DFT results

At the scalar-relativistic r2SCAN level, an isolated pair of neutral Os and Ir atoms (lowest electronic state found, classical scattering by the repulsive part of the potential, by centre-of-mass energy) (remark: not checked against measurements) shows a transport cross section at 100 eV of 5.19 Å², a transport cross section at 300 eV of 3.61 Å², a transport cross section at 1000 eV of 2.21 Å² and a transport cross section at 3000 eV of 1.31 Å².